Within DD-PBE0 on HSE06 geometries, a Ga-on-As antisite defect neighboring a Ga-on-As antisite defect (GaAs–GaAs) in cubic gallium arsenide (charge 0, spin 1, about Cs symmetry, nucleus: As with 4 Ga at 2.44 to 2.46 Å, 4.11 Å from the atom with the most spin, mean of 2 alike) (remark: the ground state is unsure; the isotropic part lacks core polarization) is found to have an A_iso(⁷⁵As) of 13.9 MHz and a ⁷⁵As anisotropic hyperfine constant b (A∥ = a + 2b) of 7.08 MHz.